First-principles data

We ran r²SCAN on CrMoWV (F-43m, #216) and found that its V 3d PDOS at EF (states/eV/V atom) is 0.43, its W 5d PDOS at EF (states/eV/W atom) is 0.28, its Mo 4d PDOS at EF (states/eV/Mo atom) is 0.51 and its Cr 3d PDOS at EF (states/eV/Cr atom) is 0.88.